| crystal | symmetry | system | method | remark | Fermi contact hyperfine parameter a of ¹¹⁵In [MHz] | axial component of the ¹¹⁵In hyperfine tensor, (A∥ − a_iso)/2 [MHz] |
|---|---|---|---|---|---|---|
| bixbyite indium oxide | - | magnesium-on-indium substitution, charge 0, spin 1/2, on the In site with 6 O at a mean 2.19 Å, about C2 symmetry, nucleus: In with 6 O at 2.12 to 2.24 Å, 4.45 Å from the atom with the most spin, mean of 2 alike | DD-PBE0 on HSE06 geometries | a lower, rearranged state exists; the isotropic part lacks core polarization | -8.38 | 0.18 |
| IGZO | P2/m | complex of a missing indium atom and a hafnium-on-indium substitution, Ga and Zn ordered in rows, charge -1, spin 1/2, on the In site with 6 O at a mean 2.19 Å and the In site with 6 O at a mean 2.19 Å, about C1 symmetry, nucleus: In with 6 O at 2.09 to 2.27 Å, 2.23 Å from the atom with the most spin | r²SCAN on HSE06 geometries | the isotropic part lacks core polarization | -78.1 | -2.40 |